DFT results

Th2ScNi2 in P4/mbm / DFT-r2SCAN / minimum Ni–Ni interatomic distance: 2.69 Å / closest Th–Ni contact distance: 2.85 Å / closest Sc–Ni contact distance: 3.00 Å
ScHfFeCu in No. 99 / DFT-r2SCAN / closest Hf–Fe contact distance: 2.66 Å / closest Sc–Fe contact distance: 2.79 Å / closest Hf–Cu contact distance: 2.80 Å
Sc3Co2IrSn3 in No. 189 / DFT-r2SCAN / closest Co–Sn contact distance: 2.66 Å / closest Ir–Sn contact distance: 2.72 Å / closest Sc–Ir contact distance: 2.85 Å
Rb3Pt2O4 in No. 63 / DFT-r2SCAN / closest Pt–O contact distance: 2.00 Å / closest Rb–O contact distance: 2.79 Å
Cu6RhF12 in R-3 / r²SCAN+U / closest Cu–F contact distance: 1.96 Å / closest Rh–F contact distance: 1.99 Å
Y8PdCu2 in No. 12 / DFT-r2SCAN / closest Y–Cu contact distance: 2.73 Å / closest Y–Pd contact distance: 2.97 Å
Ca2PdPtZn in No. 44 / DFT-r2SCAN / closest Pt–Zn contact distance: 2.56 Å / closest Pd–Zn contact distance: 2.59 Å / closest Ca–Pd contact distance: 3.01 Å
NbW3Mo2 in Imma / DFT-r2SCAN / minimum Mo–Mo interatomic distance: 2.70 Å / closest W–Mo contact distance: 2.73 Å / minimum W–W interatomic distance: 2.74 Å / closest Nb–Mo contact distance: 2.77 Å
VWMoCr in No. 216 / DFT-r2SCAN / closest V–Mo contact distance: 2.64 Å / closest W–Cr contact distance: 2.64 Å / closest W–Mo contact distance: 2.64 Å
Ba2PuO2(PO4)2 in No. 12 / r²SCAN+U / closest P–O contact distance: 1.52 Å / closest Pu–O contact distance: 1.75 Å / closest Ba–O contact distance: 2.67 Å
TaSBr in F-43m / DFT-r2SCAN / closest Ta–S contact distance: 2.40 Å / closest Ta–Br contact distance: 2.82 Å
Bi(NO3)(SeO3) in No. 15 / r²SCAN+rVV10 / closest N–O contact distance: 1.23 Å / closest Se–O contact distance: 1.69 Å / closest Bi–O contact distance: 2.19 Å